formula	symmetry	case	functional	remark	result
gaseous P(OH)2	-	name: dihydroxophosphorus	binary-encounter-Bethe (BEB) theory on Hartree-Fock orbitals with an ωB97M-V threshold	this method missed its lab check	maximum of the total ionization cross section σ_ion(E) for electron collisions 6.69 Å²
aqueous-phase scission of the yttrium–oxygen bond in YF₂(H₂O)-OY(OH)₂(H₂O) (a molecular model for Y₂O₃) by HCl	-	3 further explicit waters, etchant at 1 mol/L, its parts already together, a path on which the metal first binds the new group	ωB97M-V/C-PCM//B3LYP-D4	this method missed its lab check; includes the metal's uptake of water; the metal may hold too few waters; forms with a further bridge, which can be much lower, were left out	intermediate free energy referenced to the free reactants (bond not yet broken, entering group other than water bonded to the metal, 25 °C) -229.2 kJ/mol; ΔG_PC relative to isolated reactants (T = 25 °C) -176.3 kJ/mol
Rh(111) with no preadsorbed species	-	band of the C-H stretch of CH bonded to two C and Ru (5 modes per cell) at the reacting site after the step RuCp2 → Ru(C5H5)* + C5H5*, 1.0 nm² cell	rev-vdW-DF2	the product may have lower forms	average length of the stretching bonds 1.089 Å
gas-phase ion-pair formation e⁻ + Mo(vtms)(CO)5 → Mo(vtms)(CO)4⁻ + CO⁺ + e⁻	-	vtms: vinyltrimethylsilane	B2GP-PLYP-D3(BJ)//ωB97X-D3(BJ)	not checked against measurements	0 K thermochemical limit for the reaction 13.75 eV
bare Ag(111)	-	reaction H2O → OH* + H* (dissociative adsorption), 1.15 nm² cell	transition-state theory on rev-vdW-DF2//r2SCAN+rVV10	r2SCAN+rVV10 missed its lab check on barriers	log10 k_ads→TS (k in s⁻¹) at 300 °C -1.3; log10 k_ads→TS (k in s⁻¹) at 400 °C 0.6
Cl atom elimination from Hf(GeH₃)Cl₃ upon gas-phase electron capture to leave the Hf(GeH₃)Cl₂⁻ anion	-	-	CCSD(T)//ωB97X-D3(BJ)	not checked against measurements; a ground state's spin is unsure	0 K thermochemical limit for the reaction 3.97 eV
rutile GeO₂	No. 136	Sc(Ge), charge 0, spin 1/2, about Cs symmetry, nucleus: O with 3 Ge at 1.89 to 1.91 Å, 2.61 Å from the atom with the most spin, mean of 2 alike	DD-PBE0 on HSE06 geometries	-	¹⁷O isotropic hyperfine coupling constant -5.53 MHz; ¹⁷O dipolar hyperfine coupling T (A∥ = a_iso + 2T) -7.05 MHz; quadrupolar coupling constant χ of oxygen-17 7.55 MHz; site spin magnetisation (Voronoi-cell integration) 0.036 electrons
addition of H⁺ and NO₃⁻ to [Pt(OH)₄(H₂O)₂](aq) with loss of H₂O to produce [Pt(NO₃)(OH)₃(H₂O)₂](aq)	-	ligand, in any protonation state: nitrate	r2SCAN-D4/SMD//B3LYP-D4 with 12 explicit outer waters	not checked against measurements, and ωB97M-V/SMD's mean absolute error on binding constants is 2.5 log units	log10 equilibrium constant (25 °C) 2.6